DFT results

Within rev-vdW-DF2, Bi2TeS2 (Pnma) is found to have a density of 6.84 g/cm³ and an energy above competing phases of 57 meV/atom.
Al26O40 (C2/m) was studied in r²SCAN, where its density equals 3.44 g/cm³, its energy above competing phases equals 53 meV/atom and its cohesive energy equals 6.34 eV/atom.
Within r2SCAN+rVV10, PtNa3 (P6_3/mmc) is found to have a density of 4.72 g/cm³, an energy above competing phases of 114 meV/atom, a cohesive energy of 2.41 eV/atom and a states at Fermi level of 0.37 per eV per atom.
Within r²SCAN, Sc2CS (R-3m) is found to have a density of 3.65 g/cm³, an energy above competing phases of -62 meV/atom and a cohesive energy of 6.21 eV/atom.
Within r2SCAN+rVV10, Nb2PdS4 (R-3m) is found to have a density of 5.68 g/cm³, an energy above competing phases of 61 meV/atom, a cohesive energy of 5.38 eV/atom and a states at Fermi level of 0.47 per eV per atom.
Within r²SCAN, TcWNb10Bi4O36 (P-1) is found to have a density of 6.52 g/cm³ and an energy above competing phases of 20 meV/atom.
Within r²SCAN, RbKHfO4 (P-1) (without spin polarization) is found to have a density of 5.04 g/cm³ and a cohesive energy of 5.09 eV/atom.
Within r²SCAN, TiHf2N (Immm) is found to have a density of 10.72 g/cm³, an energy above competing phases of 60 meV/atom, a cohesive energy of 6.57 eV/atom and a states at Fermi level of 0.45 per eV per atom.
Hf2Ti4AuC4Cl3 (C2/m) was studied in GGA-PBEsol, where its density equals 7.43 g/cm³, its energy above competing phases equals 74 meV/atom and its states at Fermi level equals 0.24 per eV per atom.
Within r²SCAN, ZrHf2CaN4 (P2_1/m) is found to have a density of 9.17 g/cm³, an energy above competing phases of 25 meV/atom, a cohesive energy of 6.82 eV/atom and a states at Fermi level of 0.16 per eV per atom.
SnIrRu2Co2Sc12 (Immm) was studied in r²SCAN, where its density equals 5.38 g/cm³, its energy above competing phases equals 24 meV/atom, its cohesive energy equals 4.97 eV/atom and its states at Fermi level equals 0.68 per eV per atom.
AlGa2P3 (P3m1) was studied in r²SCAN, where its density equals 3.53 g/cm³, its energy above competing phases equals 1 meV/atom and its cohesive energy equals 3.84 eV/atom.